Simulation summary

A neutral In interstitial in La6In2C [Fm-3m] (36-atom cell) was studied in HSEsol, where its DOS within ~0.4 eV of EF equals 0.707 states/eV per atom.
Ge substituting for In (4-fold site) in In5S8 [I-4m2] (1 in 10) was studied in DFT-LDA, where its DOS within ~0.4 eV of EF equals 0.560 states/eV per atom.
A neutral Sn-on-Te antisite defect (Sn_Te) (next to 2 Pb and 4 Sn) in SrPb₂SnTe₄ [P4/mmm] (32-atom cell) was studied in DFT (PBEsol), where its calculated largest energy gap near the Fermi level equals 0.209 eV and its calculated energy gap between occupied and unoccupied states equals 0.000 eV.
Within HISS, ZnReF₆ (112̄0) [R3̄] (5.2 Å film) is found to have a maximum local spin moment of 1.715 μ_B.
La₃PdGe₃ (010) [Imm2] (10.8 Å film) was studied in r2SCAN+D3(BJ)-ATM (remark: doubtful: it includes the strain energy of another functional's geometry), where its E_surf equals 1.45 J/m².
Within DFT (r2SCAN), Co₆BSn₂ (111) [Fm3̄m] (4.3 Å film) is found to have an E_surf of 1.26 J/m².
Within r2SCAN+rVV10, a substitutional Ag impurity at the Rh site (Ag_Rh) in Ti₂Rh [I4/mmm] (1 in 9) is found to have a DOS within ~0.4 eV of EF of 0.586 states/eV per atom.
Within WC, CsCl-type TmAu [Pm3̄m] is found to have a total magnetic moment per atom of 0.67 μB per atom.
Ir₄Co [I4/m] was studied in DFT (PBEsol), where its V/N equals 13.4 Å³ per atom.
The (100) surface of Hf4Fe [I4/m] (7.7 Å film) was studied in DFT (PBEsol), where its E_surf equals 2.05 J/m².
Na₂LaYS₄ [P2/m] was studied in hybrid DFT (HSE06), where its calculated band-gap energy equals 3.30 eV.
Chevrel-phase YMo₆Se₈ was studied in HISS, where its DOS within ~0.4 eV of EF equals 0.261 states/eV per atom.